First-principles data

According to HSE06, neutral antisite tin on the gallium sublattice (Sn_Ga) (site 3 of 4) in Ca2AgGa6Sn (space group P-4m2, #115) (simulation box of 30 atoms) has a near-Fermi-level density of states (DOS, window half-width ≈ 0.4 eV) of 0.204 states/eV per atom.
According to HSE12s, Fe2Co (110) (space group I4/mmm, #139) (9.9 Å slab) (remark: doubtful: the cells may be in different spin or electronic states, so their differences needn't come from the stated change) has a magnetic moment per atom of 2.7 Bohr magnetons per atom.